Computed values

We ran r2SCAN+D4 on Cu$_{4}$SI$_{2}$ (space group P2$_{1}$) and found that its holes' least distance to the next band, among the states near their edge is 0.00 eV, its hole mass in the lightest direction is 0.97 mₑ, its hole mass in the heaviest direction is 4.79 mₑ, its holes' distance to the next band at their edge is 0.09 eV and its mean electron mass within the layers is 0.34 mₑ.